Fe5Mn3 [Cmm2] by PBEsol => longest distance from Fe to its first shell of neighbours 2.433 Å
rhombohedral As, -1.2% uniaxial strain along [1-100] by PBE+D3(BJ) => mean transverse strain 0.393 %
O2SnZn [P4mm] by LDA (remark: without LO-TO splitting) => highest zone-center phonon 548 cm-1
In2AlPSb2 [Imm2] by PBEsol => lattice constant a 4.339 Å, lattice constant b 4.387 Å, lattice constant c 18.50 Å, density 5.008 g/cm³, mean distance to the nearest neighbour 2.625 Å